formula & symmetry & case & functional & result \\
\hline
monoclinic HfO2 & P21/c & Sn on Hf's site & r²SCAN & metastable (0/−) charge transition level above the VBM 4.01 eV; metastable (−/2−) charge transition level above the VBM 3.62 eV \\
CuTiB & Cmcm & (100) surface plane, terminated by CuTiB over CuTiB & r²SCAN & E$_{vac}$ − E$_{F}$ 4.23 eV \\